First-principles data

wolframite-type scandium orthotantalate in P2/c (-4.5% biaxial strain in the (001) plane) was studied in PET-MAD-S 1.6+D3(BJ) (machine-learned potential), where its lowest optical phonon at the zone centre (negative if imaginary) equals 113.9 cm⁻¹.
WC-type NbN in P-6m2 was studied in SevenNet-l3i5 (machine-learned potential), where its lowest optical phonon at the zone centre (negative if imaginary) equals 434.0 cm⁻¹.
rhombohedral LuYAl2O6 in R32, No. 155 was studied in DFT-PBE, where its lowest optical phonon at the zone centre (negative if imaginary) equals -63.96 cm⁻¹, its mean electronic relative permittivity equals 4.226, its long-wavelength refractive index (mean over directions) equals 2.056 and its birefringence (extraordinary less ordinary index) equals -0.043.
KLaZr2O6 in P4/mmm was studied in DFT-PBE, where its lowest optical phonon at the zone centre (negative if imaginary) equals -86.61 cm⁻¹.
Sr2CaHf2O7 in I4mm was studied in SevenNet-0 (machine-learned potential), where its lowest optical phonon at the zone centre (negative if imaginary) equals -116.4 cm⁻¹.
SrBaZr2O6 in I-42m was studied in MACE-MPA-0 (machine-learned potential), where its lowest optical phonon at the zone centre (negative if imaginary) equals -61.53 cm⁻¹.
Within GFN1-xTB (tight binding), WMoS$_4$ in P$\bar{6}$m2 (+1.5% uniaxial strain along [0001], other dimensions held) (remark: doubtful: it relaxed to a cell whose proportions differ from the given one's by over 8%) is found to have a lowest optical phonon at the zone centre (negative if imaginary) of 19.49 cm⁻¹.
2H-copper scandium oxide was studied in MACE-MPA-0 (machine-learned potential), where its lowest optical phonon at the zone centre (negative if imaginary) equals 40.39 cm⁻¹.
Nb3Hf2C2N3 in Imm2 was studied in MACE-MPA-0 (machine-learned potential), where its lowest optical phonon at the zone centre (negative if imaginary) equals 51.93 cm⁻¹.
Within DFT-PBE, MgHgS2 in P-4m2 is found to have a lowest optical phonon at the zone centre (negative if imaginary) of 53.89 cm⁻¹.
Within DFT-PBE, RbNaHI in P4mm is found to have a lowest optical phonon at the zone centre (negative if imaginary) of 34.20 cm⁻¹, a mean electronic relative permittivity of 2.779, a long-wavelength refractive index (mean over directions) of 1.667 and a birefringence (extraordinary less ordinary index) of -0.051.
Sn$_3$GeSi$_6$ in R3m was studied in PET-MAD-S 1.6 (machine-learned potential), where its lowest optical phonon at the zone centre (negative if imaginary) equals 40.71 cm⁻¹.
PbSnS2 in Pmm2 was studied in CHGNet 0.3.0 (machine-learned potential) (remark: doubtful), where its lowest optical phonon at the zone centre (negative if imaginary) equals 29.66 cm⁻¹.
Within PET-MAD-S 1.6 (machine-learned potential), a sheet of germanium carbide (+0.8% uniaxial strain along a shortest lattice vector) is found to have a lowest optical phonon at the zone centre (negative if imaginary) of 269.7 cm⁻¹.
Within DFT-PBE, PbFCl-type BaFI is found to have a lowest optical phonon at the zone centre (negative if imaginary) of 58.34 cm⁻¹, a mean electronic relative permittivity of 3.630, a long-wavelength refractive index (mean over directions) of 1.905 and a birefringence (extraordinary less ordinary index) of -0.058.
YSc$_2$Ga$_2$N$_5$ in R$\bar{3}$m (on the lattice of YSc2In2N5) was studied in DFT-PBEsol, where its lowest optical phonon at the zone centre (negative if imaginary) equals 15.07 cm⁻¹, its mean electronic relative permittivity equals 10.01 and its long-wavelength refractive index (mean over directions) equals 3.164.
Within PET-OMAD-S (machine-learned potential), LiGaTe2 in R-3m is found to have a lowest optical phonon at the zone centre (negative if imaginary) of 52.90 cm⁻¹.
YScAl4N6 in Cm was studied in PET-OMAD-S (machine-learned potential), where its lowest optical phonon at the zone centre (negative if imaginary) equals 169.2 cm⁻¹.
A sheet of WSeTe (-1% biaxial strain in its plane) was studied in r2SCAN+D3(BJ), where its lowest optical phonon at the zone centre (negative if imaginary) equals 142.1 cm⁻¹.
Within EAM (force field), Al2Cu in P-3m1 (+2% biaxial strain in the (0001) plane) is found to have a lowest optical phonon at the zone centre (negative if imaginary) of 144.2 cm⁻¹.
Within MACE-MPA-0+D3(BJ) (machine-learned potential), GaAlSe$_3$ in R32 is found to have a lowest optical phonon at the zone centre (negative if imaginary) of 53.52 cm⁻¹.
divanadium nitride in P4$_2$/mnm was studied in DFT-PBE, where its lowest optical phonon at the zone centre (negative if imaginary) equals -103.8 cm⁻¹.
Within PET-OMat-S (machine-learned potential), CaGa$_2$ in P6$_3$/mmc is found to have a lowest optical phonon at the zone centre (negative if imaginary) of 103.0 cm⁻¹.
Within DFT (r2SCAN), ThCN in C2/m (+2% biaxial strain in the (100) plane, other dimensions held) is found to have a lowest optical phonon at the zone centre (negative if imaginary) of 90.58 cm⁻¹, a mean electronic relative permittivity of 6.348 and a long-wavelength refractive index (mean over directions) of 2.520.